Crystal & Space group & System & Method & Remark & Result \\
\hline
amorphous InGaZnO4 of low density (5.53 g/cm³) & - & Zn atom (bonded to 4 O; 3.72 Å from the defect) at interstitial H (charge +1; as a hydroxyl; nearest metals In at 2.6 Å, In at 2.6 Å, Ga at 2.8 Å, Zn at 3.1 Å and In at 3.1 Å) & r2SCAN & not checked against measurements; a learned potential made the glass; includes a lasting rearrangement of the glass; without the cell's charged background, about 0.2 eV higher per unit of positive charge; with the core hole its sign may differ & initial-state Zn 1s binding-energy shift (relative to its element's mean in the defect-free film) 0.04 eV; initial-state Zn 1s binding-energy shift (relative to the same atom without the defect) -0.03 eV \\
alpha-quartz SiO2 & P3221 & interstitial Ag, net spin 1 μB at charge +2 and 0 μB at charge +1 & r2SCAN & one charge would lose its carrier to a band & mass-weighted displacement ΔQ between the charge states (+2/+1) 2.72 amu^½ Å; largest displacement of an atom between the charge states (+2/+1) 0.18 Å \\